Relaxed structures from a DFT study of one Sn atom on free-standing monolayer 1T-HfSe2 with two Se vacancies, one in each face and as close as they can be

They can include metastable forms and reference structures, such as a clean host or a free molecule. Learned potentials proposed many of the starting structures, and made any amorphous part.

A slab (Hf16Se30Sn), relaxed in r2SCAN+rVV10:
47
Lattice="15.019 0 0 -7.5095 13.0068 0 0 0 17" pbc="T T F"
Se 10.295 5.946 6.64
Se 4.688 2.709 6.743
Se -0.949 5.954 6.674
Se 2.836 5.954 6.651
Se -2.83 9.212 6.673
Se 0.945 9.22 6.695
Se -0.938 12.49 6.651
Se 0.887 2.678 6.753
Se 8.453 2.693 6.752
Se 12.231 2.669 6.765
Se 6.557 5.977 6.752
Se 4.691 9.288 6.806
Se 8.423 9.262 6.765
Se -4.749 12.439 6.754
Se 2.877 12.429 6.805
Hf 2.805 1.622 8.247
Hf 0.967 4.935 8.237
Hf 12.158 4.938 8.233
Hf -0.949 8.126 8.184
Hf 10.353 8.063 8.231
Hf -2.754 11.38 8.236
Hf 6.559 1.629 8.322
Hf 10.311 1.63 8.319
Hf 4.686 4.867 8.322
Hf 8.437 4.873 8.313
Hf 2.774 8.056 8.25
Hf 6.564 8.115 8.32
Hf 0.852 11.386 8.25
Hf -0.942 1.933 8.443
Hf -6.31 11.227 8.444
Hf 4.396 11.211 8.551
Se 4.663 0.522 9.829
Se 12.307 0.504 9.777
Se 2.783 3.781 9.83
Se 10.336 3.803 9.842
Se -2.804 7.056 9.805
Se 0.904 7.051 9.81
Se 8.46 7.053 9.841
Se -0.953 10.269 9.81
Se 6.588 10.41 9.778
Se 8.442 0.53 9.854
Se 6.565 3.793 9.889
Se -0.939 3.941 9.944
Se 4.677 7.05 9.854
Se -4.569 10.227 9.943
Se 2.65 10.204 10.003
Sn 0.868 0.506 10.36

A slab (Hf16Se30Sn, net moment 2 μB), relaxed in r2SCAN+rVV10:
47
Lattice="15.019 0 0 -7.5095 13.0068 0 0 0 17" pbc="T T F"
Se 0.901 2.6 6.542
Se 12.13 2.684 6.542
Se 4.812 2.781 6.501
Se -0.978 5.928 6.529
Se 2.847 5.953 6.548
Se -2.867 9.2 6.529
Se 0.929 9.21 6.536
Se 8.388 9.167 6.542
Se -4.809 12.491 6.541
Se -0.933 12.5 6.549
Se 8.453 2.722 6.627
Se 10.293 5.945 6.585
Se 6.582 5.963 6.627
Se 4.713 9.273 6.621
Se 2.875 12.455 6.621
Hf 3.019 1.745 7.909
Hf 13.983 1.72 8.01
Hf 8.48 11.253 8.01
Hf 0.927 4.895 8.05
Hf 12.16 4.909 8.144
Hf -0.96 8.119 8.066
Hf 2.775 8.101 8.11
Hf 10.33 8.08 8.145
Hf -2.809 11.366 8.051
Hf 0.892 11.363 8.111
Hf 6.632 1.616 8.197
Hf 10.288 1.63 8.175
Hf 4.713 4.939 8.197
Hf 6.553 8.098 8.175
Hf 8.447 4.879 8.254
Hf 4.536 11.293 8.269
Se 4.585 0.548 9.623
Se -0.904 3.696 9.65
Se 2.764 3.701 9.623
Se 0.898 7.005 9.65
Se -0.996 10.286 9.65
Se -4.763 10.38 9.65
Se 8.437 0.501 9.748
Se 10.352 3.778 9.75
Se -2.812 7.05 9.706
Se 4.65 7.06 9.748
Se 8.445 7.08 9.75
Se 12.283 0.535 9.754
Se 6.556 3.788 9.755
Se 2.747 10.26 9.762
Se 6.603 10.374 9.754
Sn 7.458 12.979 10.499

A slab (Hf16Se30Sn), relaxed in r2SCAN+rVV10:
47
Lattice="15.019 0 0 -7.5095 13.0068 0 0 0 17" pbc="T T F"
Se 12.089 2.744 6.657
Se -0.947 6.047 6.711
Se 2.882 6.032 6.732
Se 10.266 5.964 6.744
Se 4.767 2.724 6.783
Se 0.974 2.771 6.769
Se 6.585 5.949 6.841
Se 0.95 9.266 6.79
Se 8.428 2.681 6.865
Se -2.895 9.321 6.902
Se 2.93 12.395 6.949
Se -1.043 12.46 6.909
Se 8.421 9.169 6.959
Se 4.766 9.339 6.964
Se -5.101 12.41 7.442
Hf 0.961 5.007 8.243
Hf -1.047 2.111 8.28
Hf -2.847 4.968 8.267
Hf 2.78 8.111 8.337
Hf -0.952 8.17 8.308
Hf 10.352 1.644 8.378
Hf 2.952 1.879 8.352
Hf 8.467 4.837 8.432
Hf 4.721 4.928 8.399
Hf 10.402 7.959 8.421
Hf 0.868 11.415 8.374
Hf 6.603 1.623 8.489
Hf 6.53 8.004 8.472
Hf -2.847 11.386 8.607
Hf 4.508 11.247 8.732
Hf 8.606 10.653 9.033
Sn 0.692 0.279 9.571
Se 12.397 0.62 9.836
Se 10.393 3.805 9.921
Se 2.767 3.885 9.936
Se -0.905 3.986 9.93
Se -2.716 6.994 9.95
Se 0.93 7.08 9.886
Se 4.656 0.645 10.015
Se 8.495 0.556 9.987
Se 6.572 3.83 9.982
Se 4.619 7.004 10
Se 8.479 6.984 10.009
Se -0.878 10.285 9.998
Se 2.684 10.236 10.094
Se 6.411 10.098 10.228
Se -4.38 10.009 10.343

A slab (Hf16Se30Sn), relaxed in r2SCAN+rVV10:
47
Lattice="15.019 0 0 -7.5095 13.0068 0 0 0 17" pbc="T T F"
Se 10.291 5.945 6.655
Se -0.915 5.952 6.699
Se 2.831 5.953 6.71
Se -2.816 9.241 6.701
Se 0.977 9.238 6.713
Se -0.941 12.486 6.712
Se 4.613 2.665 6.824
Se 8.449 2.686 6.769
Se 12.273 2.656 6.802
Se 6.551 5.976 6.769
Se 4.714 9.323 6.843
Se 8.433 9.305 6.804
Se 2.921 12.43 6.844
Se 0.871 2.688 6.866
Se -4.751 12.418 6.873
Hf -2.851 4.937 8.221
Hf -4.659 8.07 8.223
Hf -0.935 8.135 8.187
Hf 6.498 1.639 8.342
Hf 10.298 1.65 8.336
Hf 4.667 4.809 8.341
Hf 0.982 4.925 8.315
Hf 8.432 4.871 8.301
Hf 2.803 8.061 8.274
Hf 6.575 8.098 8.337
Hf -2.757 11.4 8.317
Hf 0.872 11.406 8.275
Hf 2.632 1.525 8.474
Hf -0.962 1.981 8.61
Hf -6.278 11.18 8.618
Hf 4.434 11.232 8.617
Se 10.338 3.825 9.846
Se 8.48 7.041 9.848
Se -2.795 7.058 9.795
Se 0.923 7.09 9.837
Se -0.91 10.264 9.838
Se 4.719 0.513 9.917
Se 8.455 0.535 9.866
Se 12.274 0.52 9.861
Se 2.803 3.836 9.916
Se 6.574 3.798 9.894
Se 4.688 7.057 9.865
Se 6.583 10.365 9.866
Se -0.971 4.052 10.012
Se -4.486 10.142 10.017
Se 2.664 10.212 10.021
Sn 0.815 0.473 10.345
